Computed values

According to HSE, TiSi2O6 (C2) has a formation energy of -2.99 eV per atom.
At the r²SCAN+rVV10 level, NaNdGa4Se8 (Fddd) shows a formation energy of -1.07 eV per atom.
According to r²SCAN, ScTi5N3 (Imma) has a formation energy of -1.41 eV per atom.
According to r²SCAN, Ca2BiBr (I41/amd) has a formation energy of -1.53 eV per atom.
At the r²SCAN+rVV10 level, α-magnesium orthogermanate shows a formation energy of -2.60 eV per atom.
At the r²SCAN+rVV10 level, Li6ZnGeSi2Te2Se8 (P21) shows a formation energy of -0.89 eV per atom.
At the r²SCAN level, Mg6VMn3Fe5H30 (P1) shows a formation energy of -0.21 eV per atom.
At the r²SCAN+rVV10 level, CsK2TaSe4 (Ama2) shows a formation energy of -1.31 eV per atom.
At the r²SCAN level, Cu2ZnSiS4 (CZSiS) (P-42_1m) shows a formation energy of -0.66 eV per atom.
According to r²SCAN, CsTlTi2O5 (P2_1/c) has a formation energy of -2.68 eV per atom.
According to r²SCAN, BiCuO3 (R3c) has a formation energy of -0.92 eV per atom.
At the r²SCAN level, ScTi8O6 (P2/m) shows a formation energy of -2.36 eV per atom.
At the HSE06+D3 level, SnP2S6 (R3) shows a formation energy of -0.36 eV per atom.
According to r²SCAN, Mn3CoAs4 (P-3m1) has a formation energy of -0.39 eV per atom.
According to GGA-PBEsol, RbHf4N5 (R-3m) has a formation energy of -1.60 eV per atom.
According to r²SCAN, La4FeIr5 (Pbam) has a formation energy of -0.68 eV per atom.